| compound | space group | system | method | remark | γ_surf [J m⁻²] |
|---|---|---|---|---|---|
| AsCrTe | P2_13 | (001)-oriented surface, film thickness 12.5 Å | r²SCAN | doubtful: it includes the strain energy of another functional's geometry | 0.73 |
| PtSc6Se5 | C2/m | (010)-oriented surface, film thickness 17.2 Å | PET-MAD-S 1.6 (machine-learned potential) | - | 0.79 |
| La2N3OTa | Immm | (100)-oriented surface, film thickness 9.9 Å | GGA-PBEsol | - | 1.30 |
| Br4F2NbRb2 | C2/m | (110)-oriented surface, film thickness 11.9 Å | PET-MAD-S 1.6 (machine-learned potential) | - | 0.08 |
| Sc3Te4 | C2/m | (001)-oriented surface, film thickness 6.3 Å | r2SCAN+D3(BJ)-ATM | doubtful: it includes the strain energy of another functional's geometry | 1.07 |
| ordered CaCu2Si0.5Ge0.5 | P-3m1 | (10-10)-oriented surface, film thickness 10.6 Å | GGA-PBEsol | - | 1.45 |
| Ga2Ge2O7 | C2/m | (010) surface, 8.5 Å film | r²SCAN | - | 0.94 |
| AuV | P2_1/m | (100)-oriented surface, film thickness 8.2 Å | HISS | doubtful: it includes the strain energy of another functional's geometry | 1.45 |
| HfMgSn2 | R-3m | (10-10)-oriented surface, film thickness 8.6 Å | MACE-MPA-0 (machine-learned potential) | - | 0.80 |
| Ca2HfIr3 | P6_3/mmc | (10-10)-oriented surface, film thickness 4.9 Å | r²SCAN | - | 1.39 |
| HgTl2SnI4 | C2/m | (010) surface, 7.0 Å film | HSE12s | doubtful: it includes the strain energy of another functional's geometry | 0.15 |
| ordered CaIrGa0.5Al0.5 | C2/c | (001)-oriented surface, film thickness 8.3 Å | r²SCAN | - | 1.22 |
| GaHf3N | Cmcm | (110)-oriented surface, film thickness 9.5 Å | GGA-PBEsol | - | 2.45 |
| MnCr2WO8 | Cmmm | (100) surface, 9.5 Å film | r²SCAN | not the ground state | 1.31 |
| Ga3Zr5 | I4/mcm | (101)-oriented surface, film thickness 11.9 Å | N12 | doubtful: it includes the strain energy of another functional's geometry | 1.92 |
| Mg3SeTe2 | Cc | (010)-oriented surface, film thickness 20.0 Å | GGA-PBEsol | - | 0.42 |
| AsBaGaRh2 | I4mm | (100)-oriented surface, film thickness 8.4 Å | HSE | doubtful: it includes the strain energy of another functional's geometry | 1.08 |
| Hf6NiSe2 | P-62m | (10-10)-oriented surface, film thickness 6.3 Å | GGA-PBEsol | - | 1.45 |
| Zr2AlN | R-3m | (11-20) surface, 4.8 Å film | GGA-PBEsol | - | 1.98 |
| AlTe2Y6 | P-62m | (10-10)-oriented surface, film thickness 7.1 Å | HISS | doubtful: it includes the strain energy of another functional's geometry | 0.67 |
| PRhTi | P-62m | (10-10)-oriented surface, film thickness 5.4 Å | HSE | doubtful: it includes the strain energy of another functional's geometry | 2.51 |
| Mg2Te3Zn | Cc | (010)-oriented surface, film thickness 13.4 Å | DFT-LDA | doubtful: it includes the strain energy of another functional's geometry | 0.45 |
| ordered Sr0.2Ca0.8O | C2/m | (010)-oriented surface, film thickness 3.4 Å | HISS | doubtful: it includes the strain energy of another functional's geometry | 1.26 |
| Au2Ga2LaZn | P-3m1 | (10-10)-oriented surface, film thickness 11.4 Å | HSE | doubtful: it includes the strain energy of another functional's geometry | 1.16 |
| AsBiRu | P2_1/c | (010)-oriented surface, film thickness 12.9 Å | r2SCAN+SOC | doubtful: it includes the strain energy of another functional's geometry | 0.89 |
| GaIn2PSb2 | I-4m2 | (100)-oriented surface, film thickness 4.4 Å | mBEEF | doubtful: it includes the strain energy of another functional's geometry | 0.40 |
| Pt4Pd3 | Immm | (010) surface, 7.8 Å film | DFT-LDA | doubtful: it includes the strain energy of another functional's geometry | 2.46 |
| Al7Ca3Mg2 | C2/m | (100)-oriented surface, film thickness 4.6 Å | r²SCAN | doubtful: it includes the strain energy of another functional's geometry | 0.88 |
| CdPb4S5 | Immm | (100)-oriented surface, film thickness 8.2 Å | DFT-LDA | doubtful: it includes the strain energy of another functional's geometry | 0.60 |
| Mo3Ru5 | P-6m2 | (11-20)-oriented surface, film thickness 4.1 Å | PET-MAD-S 1.6 (machine-learned potential) | - | 2.95 |
| Bi2Ni3Te2 | C2/m | (110)-oriented surface, film thickness 11.3 Å | HSE | doubtful: it includes the strain energy of another functional's geometry | 0.51 |
| Mn3Fe2Co | Cmm2 | (010) surface, 7.9 Å film | MEAM (force field) | - | 1.90 |